Formula & Symmetry & Case & Theory & Remark & Result \\
\hline
La$_{2}$Pd$_{2}$Sn & - & slab cut parallel to the (100) plane, thickness t ≈ 12 Å (ordered-cell indices) & HSE06 hybrid DFT & - & E$_{vac}$ − E$_{F}$ 2.54 eV \\
ScPdSi & P31m, trigonal & Ta$_{\mathrm{Sc}}$, 1 of 9 replaced & HSE06 hybrid DFT & - & density of states N(E) averaged over approximately E$_{F}$ ± 0.4 eV 0.375 states/eV per atom \\
TiBi$_{2}$ & Fddd, orthorhombic & (010) face, 7.6 Å thick layer & DFT-LDA & - & density of states N(E) averaged over approximately E$_{F}$ ± 0.2 eV 0.792 states/eV per atom \\
GeSi11 & P31m & neutral Li interstitial, 36-atom cell, Si-rich & DFT-LDA & doubtful: it includes the strain energy of another functional's geometry & E$_{f}$ -0.07 eV \\